At the r²SCAN level, NaNiF3 (space group Pnma) shows a net spin moment of 0.00 Bohr magnetons per atom. In experiments on NaNiF3 (phase not stated), the saturation moment per atom is 0.0118 μB (in a saturating field, 77 K, weak ferromagnetic moment of canted antiferromagnet).
According to r²SCAN, MnBe2 (space group P63/mmc) has a net spin moment of 0.00 Bohr magnetons per atom.